Calculated properties

strontium-doped HfO2 in the polar Pca2_1 phase, Sr on 6.25% of cation sites with compensating V_O on 3.12% of O sites, clamped to the polar phase's (111) plane at -2% biaxial strain, in its own lowest orientation, one quasi-random Hf30Sr2O62 cell
functional: r2SCAN+rVV10
average QTAIM atomic charge of Sr: 1.59 e
average QTAIM atomic charge of Hf: 2.71 e
average QTAIM atomic charge of O: -1.36 e

amorphous oxide with a metal composition of In:Ga:Zn = 3:2:1, O atom (bonded to 2 In and 1 Ga; 3.34 Å from the defect) at interstitial H (charge -1; as H on metal; nearest metals Zn at 1.7 Å, In at 2.0 Å, Ga at 3.0 Å, In at 3.3 Å and Zn at 3.4 Å)
functional: DFT (r2SCAN)
remark: such values missed their lab check; a learned potential made the glass; usually not the lowest form at this charge; includes a lasting rearrangement of the glass
¹⁷O quadrupole coupling C_Q (eQV_zz/h): 6.08 MHz
asymmetry ηQ of the quadrupole coupling tensor: 0.28

germanium, Vac_Ge–Ga_Ge center, at the measured lattice, charge -2, spin 1/2, about Cs symmetry, nucleus: Ga with 3 Ge at 2.43 Å, part of the defect, 3.73 Å from the atom with the most spin
functional: hybrid DFT (HSE06)
remark: probably depends on the cell's size; sensitive to the k-mesh
net unpaired spin inside the atomic Voronoi polyhedron: -0.001 electrons
integrated s spin density inside the atomic PAW sphere: -0.001 electrons
d-orbital spin population in the atom's PAW sphere: 0.002 electrons

Sb ad-cluster of 3 atoms on Ag(111), lowest flat-lying form
functional: r2SCAN+rVV10
shortest Sb-Sb distance in the cluster: 2.92 Å
nearest-neighbour distance to surface Ag: 2.88 Å
qB(cluster): 0.17 e
net Hirshfeld spin moment of the cluster: 0.0 μ_B
cluster–support adhesion energy, E_adh (gas-phase cluster fixed in the adsorbed geometry as reference, positive for binding): 4.50 eV

4H-silicon carbide, Ir_Si center, 4H polytype, hexagonal (h) Si site, charge +1
functional: HSE06 (partly with r2SCAN force constants) + T-matrix
remark: not checked against measurements; the defect's scattering is probably a little low; a charged defect's resonance can depend on the cell's size; from a small supercell, whose images affect the defect strongly
lowest resonance frequency in phonon scattering from the phase shifts, including broad resonances: 3.4 THz

α-cristobalite SiO2(101) with 4.9 Q³ silanols/nm², Mo atom (in C4H13MoN2O; bonded to 2 N and O, and to O of the surface) of the adsorbed product of the step O-Mo(NMe2)3* + H2O → O-Mo(NMe2)2(OH)* + HNMe2 (earlier: Mo(NMe2)4 binds at O-H and loses NMe2 as HNMe2), coverage 0.61 per nm²
functional: PBEsol ΔSCF on r2SCAN+rVV10 geometries
remark: not checked against measurements; not fully relaxed in its magnetic state; the product may have lower forms; less sure for a transition metal in a compound
core-level Mo 3d5/2 binding-energy shift (relative to Mo bonded to 4 N in gaseous Mo(NMe2)4): 1.50 eV

amorphous oxide with a metal composition of In:Ga:Zn = 4:2:3, O atom (of those within 4 Å) whose 1s level changes most at an O vacancy (charge +2)
functional: LAK with a full core hole on r2SCAN geometries
remark: such values missed their lab check; a learned potential made the glass; some sites aren't minima in HSE06; some sites include a lasting rearrangement of the glass
per-atom defect-induced shift of the O K-edge onset, averaged over the 5 O sites coordinated by 2 In, 1 Ga and 1 Zn: 0.03 eV
mean O K-edge threshold shift with respect to the defect-free structure at the same site, 3 sites bonded to 3 In: -0.07 eV
ΔE_onset at the O K absorption edge (same atom, with defect minus without), mean over the 3 sites with 3 In + 1 Zn coordination: -0.62 eV
mean O K-edge XAS centroid shift over 24 sites, relative to the same atom in the defect-free structure: -0.09 eV
lowest value over 24 sites of the oxygen K-edge X-ray absorption centroid shift, referenced to the same atom without the defect: -0.54 eV
ΔE_centroid (O K-edge XAS, same atom with defect minus without, max over 24 sites): 0.37 eV

ordered Hf0.5Zr0.5O2 [Pc, No. 7], Mg_Hf–C_O center, an ordered alloy, in its lowest form at each charge
functional: DD-r2SCAN
remark: the supercell may bias an open shell's anisotropy; not checked against measurements
minimum principal component of the elastic dipole tensor, charge state -1, Fermi level at the valence band maximum (positive for expansion): -2.4 eV
intermediate principal double-force moment of the defect (elastic dipole, positive = expansive), charge -1, Fermi level at the top of the valence band: 10.9 eV
most positive principal value of the elastic dipole tensor for charge state -1, Fermi level pinned at the VBM (positive for an expansive defect): 16.3 eV

Pd segregating to the (21-31) twin boundary of hexagonal close-packed Ru, one solute atom per 0.93 nm²
functional: DFT (r2SCAN)
remark: only its sign was checked against measurements; the host has moments that may be an artifact
solute-induced change in the work of separation per solute atom in the Rice-Wang model, lowest-energy site on either fracture surface (negative = embrittling): -0.91 eV
change in the Griffith work of interfacial separation due to the solute (most stable site on either fracture surface): -0.16 J/m^2

homogeneous gas-phase protolytic reaction between GeCl3OH and H2O producing GeCl2(OH)2 and HCl
functional: PW6B95-D3(BJ)//ωB97X-D3(BJ)
ΔH_rxn at 298 K: 25.4 kJ/mol

P at the coincidence interface of Ru(0001) with two sheets of graphene, substituting for Ru 3.3 Å from the interface plane, one solute atom per 0.82 nm², matched at 13:16 surface cells, rotated by 13.9°, graphene strained by -1% and -1%
functional: r2SCAN+rVV10
remark: not checked against measurements; an idealized interface, with no sites tried inside the graphene
segregation energy ΔE_seg from a bulk Ru substitutional site (negative if bound): -0.20 eV

interface-adjacent H interstitial at the coherent Al0.5Ga0.5N/GaN(0001) heterointerface, 5.1 Å into the GaN from interface 2, the N face, (000-1), of GaN against Al0.5Ga0.5N, bonded to 1 N at charge +1, bonded to 3 Ga at charge -1
functional: TASK
remark: one site in one model; its depth differs with its charge; the same calculation in HSE06 missed its lab check
disproportionation energy U_eff for 2 D^q → D^(q+1) + D^(q−1), q = 0: -2.00 eV

the aqueous oxidation of the Si-Si bond of SiHF2-SiH3 (a cluster model of silicon) by H2SO5, 3 further explicit waters, etchant at 1 mol/L, its parts already together, multistep oxidation
functional: ωB97M-V/SMD//B3LYP-D4
remark: this method missed its lab check
free energy of the pre-reaction complex with respect to the isolated reactants at 25 °C: 25.1 kJ/mol
free energy ΔG of the reaction intermediate referenced to infinitely separated reactants (adduct, 25 °C): 48.6 kJ/mol
ΔG‡ of TS2 for Si–O formation with Si–Si cleavage, O–O cleavage and H transfer at 25 °C, measured from the separated reactants: 69.9 kJ/mol
free energy of the product complex with respect to the isolated reactants at 25 °C: -530.7 kJ/mol

OH⁻ cleavage of the Si-O bond in Si(OSiH3)(OH)2-OH, a cluster model of SiO2, in aqueous solution, 3 further explicit waters, etchant at 1 mol/L, associative path
functional: LC-ωPBE-D3(BJ)/SMD//B3LYP-D4
remark: this method missed its lab check
free energy of the pre-reaction complex with respect to the isolated reactants at 25 °C: -11.8 kJ/mol
Gibbs free energy of the first transition state (Si-O bond formation) relative to the separated reactants at 25 °C: 44.2 kJ/mol
free energy ΔG of the reaction intermediate referenced to infinitely separated reactants (adduct, 25 °C): 12.2 kJ/mol
ΔG_TS2 (Si-O breaking + H transfer, T = 25 °C, relative to the free reactants): 46.5 kJ/mol
free energy of the product complex with respect to the isolated reactants at 25 °C: -11.8 kJ/mol

a-Ga-Zn-O (Ga:Zn = 1:2) containing an Cl_i defect, at a site where it rests at charge -1 as a chloride ion, with Cl bonded to Zn at 2.35 Å, Zn at 2.42 Å, Zn at 2.55 Å, Fermi level at the conduction band minimum, against ½Cl2
functional: hybrid DFT (HSE06)
remark: a learned potential made the glass; not checked against measurements; one site in one model
E_form, charge state -1: -1.77 eV

cubic yttria, Al_Y center, charge +2, C2 symmetry
functional: RPBE at r2SCAN's lattice
average distance between the defect Al atom and 4 neighboring O atoms: 1.855 Å

bare Cu2O(111), ordered monolayer of the carboxylic acid C8H8O2 (R-COOH → RCOO* + H*, R = benzyl, H* on a surface anion), 3.23 molecules per nm², 1 per cell
functional: BEEF-vdW on rev-vdW-DF2 geometries
remark: not checked against measurements; a non-stoichiometric surface may be more stable; protons moved, so the layer isn't quite the equation's product; includes a rearrangement of the surface
energy of reaction per attached molecule starting from the unfunctionalised substrate and the gas (negative if downhill): -1.57 eV

the reaction Ir(C2H4)2(acac)* + H* → Ir(C2H4)2* + Hacac* on Ir(100), Hacac: acetylacetone (enol), acac: acetylacetonate
functional: r2SCAN+rVV10//rev-vdW-DF2
remark: this method puts whole depositions too far uphill; a bond is so stretched that an adsorbate may be little more than its pieces
reaction energy relative to isolated adsorbed species, without coadsorbate interactions: -1.06 eV

h-BN [P63/mmc], O on N's site next to O on N's site, at the measured lattice, charge +1, spin 1/2, about Cs symmetry, nucleus: N with 3 B at 1.44 to 1.46 Å, 1.46 Å from the atom with the most spin
functional: hybrid DFT (HSE06)
isotropic hyperfine parameter A_iso of ¹⁴N: 9.73 MHz
axial part b of the ¹⁴N hyperfine interaction (A∥ = a_iso + 2b): 1.93 MHz
CQ(¹⁴N): -0.80 MHz
asymmetry of the EFG tensor: 0.68
net unpaired spin inside the atomic Voronoi polyhedron: 0.035 electrons
integrated s spin density inside the atomic PAW sphere: 0.003 electrons

reaction TaCp(CO)2* → TaCp(CO)* + CO* on N-terminated ε-TaN(10-11)
functional: rev-vdW-DF2
Ta–C distance in the transition state, breaking bond: 2.68 Å
absolute value of the transition-state imaginary frequency, frozen slab: 64 cm^-1
net Bader charge on the adsorbate in the activated complex: -1.05 e
zero-point energy correction to the forward activation energy: -0.01 eV

HfO2 + 3.12 at.% Sc + 3.12 at.% P (cation basis), orthorhombic Pbca, antipolar, stress-free, one quasi-random Hf30ScPO64 cell
functional: HSE06 on r2SCAN+rVV10 geometries
remark: not checked against measurements
ΔE vs. Pca2_1: -0.6 meV per formula unit

clean platinum (111) surface, ordered monolayer of the thiol C11H25NS (R-SH → RS* + ½ H2, R = 11-aminoundecyl), 4.28 molecules per nm², 2 per cell
functional: rev-vdW-DF2
remark: this kind of calculation missed its lab check
molecular layer thickness, taken as the vertical distance from the uncoated surface's top atom to the layer's top atom, H not counted: 13.3 Å

β-Si3N4(0001) with 6.0 NH2/nm² and 6.0 NH/nm², band of the symmetric N-C stretch of CH3 bonded to N (2 modes per cell) at the reacting site after the step N-H* + HfCp(NMe2)3 → N-Hf(C5H5)(NMe2)2* + HNMe2, 1.5 nm² cell
functional: rev-vdW-DF2
remark: not checked against measurements; the product may have lower forms
IR intensity per cell with the field normal to the surface: 11 km/mol

gaseous InCl2(Me-amd), name: dichloro(N,N'-dimethylacetamidinato)indium
functional: G0W0@ωB97X-D3(BJ)//ωB97X-D3(BJ)
remark: not checked against measurements
IE of occupied level 20, numbered from the top with degenerate levels merged: 24.8 eV
IE of occupied level 21, numbered from the top with degenerate levels merged: 24.9 eV
IE of occupied level 22, numbered from the top with degenerate levels merged: 25.1 eV
IE of occupied level 23, numbered from the top with degenerate levels merged: 25.2 eV
IE of occupied level 24, numbered from the top with degenerate levels merged: 27.4 eV
IE of occupied level 25, numbered from the top with degenerate levels merged: 30.0 eV

cobalt disilicide [Fm-3m, No. 225], brittle cleavage on a (111) plane containing an interstitial boron layer, fluorite-type structure, 2.05 B per nm² or 1 per 4 primitive cells of the plane, neutral cell, cut between atomic planes 1.53 Å apart, with Si outermost on both sides
functional: RPBE on rescaled r2SCAN geometries
remark: not checked against measurements; may depend on the slab's thickness
change in relaxed work of separation per B atom (bulk-to-surface segregation energy, negative if embrittling): -1.12 eV
relative change in relaxed work of separation with respect to the pure crystal: -13.6 %
ideal work of separation to form two relaxed surfaces: 2.27 J/m^2

rutile SnO2 [P42/mnm], Re on Sn's site, in its lowest form at each charge
functional: hybrid DFT (HSE06)
remark: not checked against measurements
Ω_rel for q = +1 with EF at the valence-band maximum: -4.3 Å3
relaxation volume at charge +1, Fermi level at the bottom of the conduction band: 4.6 Å3

Ge-O bond-breaking step in wet etching of GeO (modeled by the Ge(OH)-OGeOH cluster) by liquid water, 3 further explicit waters, in pure water, associative path
functional: ωB97M-V/C-PCM//B3LYP-D4
remark: this method missed its lab check
Gibbs free energy barrier at 25 °C (largest rise from the reactants or any preceding minimum): 40.1 kJ/mol
log10 k (Eyring, per bond, k in s⁻¹, 25 °C, pure water): 5.8

Mo(N(CH3)2)4 adsorbed on Mo(321) precovered with 5.4 Al per nm², 1.67 nm² cell
functional: r2SCAN+rVV10//rev-vdW-DF2
remark: the same calculation in rev-vdW-DF2 missed its lab check on clean surfaces; an adsorbed state may be short-lived; the clean surface was searched harder than the layer
weakening of adsorption relative to the clean surface (positive if weaker): 1.77 eV

Ge–O bond cleavage in Ge(OH)3-OSiH3, a cluster model of oxidized SiGe, via acidic hydrolysis with H3O⁺ in aqueous solution, 6 further explicit waters, etchant at 1 mol/L, associative path
functional: LC-ωPBE-D3(BJ)/SMD//B3LYP-D4
remark: this method missed its lab check; probably too high, as the hydronium must stay beside the bond
Gibbs free energy barrier at 25 °C (largest rise from the reactants or any preceding minimum): 51.6 kJ/mol
lg(k/s⁻¹) per bond from Eyring theory at 25 °C and c(etchant) = 1 mol/L: 3.8

indium gallium oxide (amorphous, 2 In per 1 Ga), O atom (bonded to 4 In; to 3 In without the defect; 3.92 Å from the defect) at an O vacancy (charge +2; the missing O was bonded to 3 In and 1 Ga; nearest metals Ga at 1.8 Å, In at 2.1 Å, In at 2.1 Å, In at 2.6 Å and Ga at 3.8 Å)
functional: HSE06 on r2SCAN geometries
remark: such values missed their lab check; a learned potential made the glass; includes a lasting rearrangement of the glass
¹⁷O quadrupole coupling C_Q (eQV_zz/h): 3.18 MHz

adsorbed Ru monomer on Si(100)-(2×1) with one H at each end of every surface dimer
functional: r2SCAN+rVV10
remark: this method missed its lab check on metal adatoms; the adatom is metastable, as it's lower once it enters or rearranges the surface; it lies within the top layers, so is no ordinary adatom; functionals disagree on its spin
Ead, free-atom reference (negative for exothermic adsorption): -4.531 eV

SiHCl2 adsorbed on Ni/Si-terminated NiSi(111) precovered with 1.9 (EtCp) per nm², 1.54 nm² cell
functional: RPBE//rev-vdW-DF2
remark: the same calculation in rev-vdW-DF2 missed its lab check on clean surfaces; the clean surface's cell may differ in width
weakening of adsorption relative to the clean surface (positive if weaker): 0.03 eV